Calculated properties

Calculations on a Si dangling bond (backed by three N) near the interface of SiO2 on Si3N4 (model 2) (5.4 Å into the a-Si3N4 from interface 1) with DFT-r2SCAN (remark: one site in one model; the defect moves or rebonds away from this site; the same calculation in HSE06 missed its lab check) yield an Et − Ev (+1/-1), a-Si3N4 of 0.86 eV.